DFT results

* clean Ta(110) slab, etch step SF6(g) → F (on 2 Ta) + 4 F (each on 3 Ta) + SF (on 4 Ta) (SF6 breaking its S-F bond), lateral cell area of 1.23 nm²: r²SCAN+rVV10 fluorine-sulfur distance in the transition-state geometry, for the bond that breaks 1.66 Å, lower bound on the magnitude of the transition-state imaginary frequency 163 1/cm